Calculated properties

Calculations on an O atom (bonded to 2 In and 2 Zn; 3.60 Å from the defect) at interstitial H (charge -1; as a hydroxyl; nearest metals Ga at 2.7 Å, In at 2.8 Å, In at 2.8 Å, Zn at 2.9 Å and In at 2.9 Å) in amorphous InGaZnO4 with HSE06 on r²SCAN geometries (remark: such values missed their lab check; a learned potential made the glass; it may ionize in a larger cell; metals trap two of the electrons, and in HSE06 such forms are almost never as stable as charge +1) yield a ¹⁷O C_Q of 2.26 MHz.